- chalcopyrite cadmium silicon arsenide in I-42d, tetragonal: LMBJ CBM effective mass 0.10 m_e